Calculated properties

We ran r²SCAN+rVV10 on the reaction La-O + H2 → La-H + H-O of one molecule with one La-O bond in amorphous La2Si2O7 (at one 2.64 Å bond picked as typical, with the attacked La bonded to 8 O, and the leaving O to 1 Si and 3 La at angles of 94°, 98° and 113° to the bond) (remark: a learned potential made the glass) and found that its zero-point correction to the energy of the molecule beside the bond before it reacts (relative to the free gas and the empty glass) is 0.15 eV.
We ran r²SCAN+rVV10 on the reaction Mg-O + H2 → Mg-H + H-O of one molecule with one Mg-O bond in amorphous MgSiO3 (at one 1.99 Å bond picked as typical, with the attacked Mg bonded to 5 O, and the leaving O to 1 Si and 2 Mg at angles of 121° and 145° to the bond) (remark: a learned potential made the glass) and found that its zero-point correction to the energy of the molecule beside the bond before it reacts (relative to the free gas and the empty glass) is 0.15 eV.
We ran r²SCAN+rVV10 on the reaction Zn-O + H2 → Zn-H + H-O of one molecule with one Zn-O bond in Zn$_{2}$SiO$_{4}$ in the amorphous state (one Zn–O bond (3.36 Å, chosen for a low saddle-point energy), Zn under attack 3-fold coordinated by O, leaving O shared by 1 Si and 2 Zn at 65°, 113° and 139° to the bond) (remark: a learned potential made the glass; other bonds change too; counted from a lower form of the glass) and found that its zero-point correction to the energy of the molecule beside the bond before it reacts (relative to the free gas and the empty glass) is 0.10 eV.
When the reaction Si-N + CH3OH → Si-OCH3 + H-N of one molecule with one Si-N bond in amorphous SiBCN with 8% H (modelled as Si28B24N54C8H10) (at one 1.84 Å bond picked for a low transition state and for a low product, with the attacked Si bonded to 4 N, and the leaving N to 3 Si at angles of 108° and 129° to the bond) is calculated with r²SCAN+rVV10 (remark: the glass is a bond-switching model; this glass's gap and easiest reactions may be those of defects), the zero-point correction to the energy of the molecule beside the bond before it reacts (relative to the free gas and the empty glass) is 0.08 eV, the zero-point correction to the transition-state energy (relative to the free gas and the empty glass) is 0.04 eV and the zero-point correction to the reaction energy (from the free gas and the empty glass) is 0.10 eV.
When the reaction Si-O + HCl → Si-Cl + H-O of one molecule with one Si-O bond in SiOCN glass (H atomic fraction 11%, model stoichiometry Si$_{40}$O$_{40}$N$_{18}$C$_{10}$H$_{14}$) (at a single typical bond 1.66 Å long, where the attacked Si has 2 Si–O, 1 Si–N and 1 Si–C bonds and the leaving O has 2 O–Si bonds 120° apart) is calculated with r²SCAN+rVV10 (remark: the glass is a bond-switching model), the zero-point correction to the energy of the molecule beside the bond before it reacts (relative to the free gas and the empty glass) is 0.07 eV and the zero-point correction to the reaction energy (from the free gas and the empty glass) is 0.14 eV.
We ran r²SCAN+rVV10 on the reaction Ge-S + HCl → Ge-Cl + H-S of one molecule with one Ge-S bond in GeS$_{2}$ in the amorphous state (one representative site, d(Ge–S) = 2.22 Å, ∠Ge–S–Ge = 106°, attacked Ge bound to 4 S, leaving S to 2 Ge) (remark: a learned potential made the glass) and found that its zero-point correction to the energy of the molecule beside the bond before it reacts (relative to the free gas and the empty glass) is 0.04 eV, its zero-point correction to the transition-state energy (relative to the free gas and the empty glass) is -0.01 eV and its zero-point correction to the reaction energy (from the free gas and the empty glass) is 0.07 eV.
We ran r²SCAN+rVV10 on the reaction Si-C + HBr → Si-Br + H-C of one molecule with one Si-C bond in CH$_{2}$-bridged OSG (SiCOH) with CH$_{2}$ at 25% of the bridging sites (modeled as Si$_{32}$C$_{16}$O$_{48}$H$_{32}$) (single site chosen for a low-energy transition state: bond length 1.87 Å, Si under attack with 2 O and 2 C neighbors, departing C with 2 H and 2 Si neighbors and angles to the bond of 108°, 108° and 120°) (remark: the glass is a bond-switching model) and found that its zero-point correction to the energy of the molecule beside the bond before it reacts (relative to the free gas and the empty glass) is 0.04 eV and its zero-point correction to the reaction energy (from the free gas and the empty glass) is 0.18 eV.
When the reaction Ge-O + HCl → Ge-Cl + H-O of one molecule with one Ge-O bond in amorphous GeO2 (at one 1.74 Å bond picked as typical, with the attacked Ge bonded to 4 O, and the leaving O to 2 Ge at an angle of 127° to the bond) is calculated with r²SCAN+rVV10 (remark: a learned potential made the glass), the zero-point correction to the energy of the molecule beside the bond before it reacts (relative to the free gas and the empty glass) is 0.04 eV.
We ran r²SCAN+rVV10 on the reaction Ge-Se + HCl → Ge-Cl + H-Se of one molecule with one Ge-Se bond in amorphous GeSe (at one 2.55 Å bond picked for a low transition state, with the attacked Ge bonded to 2 Se, and the leaving Se to 2 Ge at an angle of 107° to the bond) (remark: a learned potential made the glass) and found that its zero-point correction to the energy of the molecule beside the bond before it reacts (relative to the free gas and the empty glass) is 0.03 eV.
We ran r²SCAN+rVV10 on the reaction Si-O + HBr → Si-Br + H-O of one molecule with one Si-O bond in 7 at.% F-doped silica glass (SiOF) modeled as Si$_{36}$F$_{8}$O$_{68}$ (one bond picked for low TS energy, r = 1.62 Å, attacked Si coordination: 1 F + 3 O, leaving O coordination: 2 Si, angle at leaving atom: 133°) (remark: the glass is a bond-switching model) and found that its zero-point correction to the energy of the molecule beside the bond before it reacts (relative to the free gas and the empty glass) is 0.03 eV and its zero-point correction to the reaction energy (from the free gas and the empty glass) is 0.13 eV.
We ran r²SCAN+rVV10 on the reaction B-O + CH3OH → B-OCH3 + H-O of one molecule with one B-O bond in borophosphosilicate glass with three B and two P to 14 Si (modelled as Si28B6P4O75) (at one 1.36 Å bond picked as typical, with the attacked B bonded to 3 O, and the leaving O to 1 B and 1 Si at an angle of 139° to the bond) (remark: the glass is a bond-switching model; other bonds change too) and found that its zero-point correction to the energy of the molecule beside the bond before it reacts (relative to the free gas and the empty glass) is 0.12 eV.
When the reaction Ge-Se + H2S → Ge-SH + H-Se of one molecule with one Ge-Se bond in GeSe$_{2}$ in the amorphous state (at one 2.39 Å bond picked as typical, with the attacked Ge bonded to 4 Se, and the leaving Se to 1 Se and 1 Ge at an angle of 102° to the bond) is calculated with r²SCAN+rVV10 (remark: a learned potential made the glass; includes a lasting rearrangement of the glass), the zero-point correction to the energy of the molecule beside the bond before it reacts (relative to the free gas and the empty glass) is 0.07 eV and the zero-point correction to the reaction energy (from the free gas and the empty glass) is 0.05 eV.